Simulation summary

At the r²SCAN level, H interstitial in an amorphous In-W mixed oxide (In:W = 14:1 by moles of metal) (charge state -1, H forms a hydroxyl on an O with two In neighbours (2.17, 2.26 Å), nearest other O 1.76 Å from H) (remark: a learned potential made the glass; this method's wavenumbers just missed their lab check) shows a calculated harmonic O-H stretch frequency of 3300 cm^-1, a d_O-H of 0.987 angstrom and a QTAIM charge of H of 0.61 e.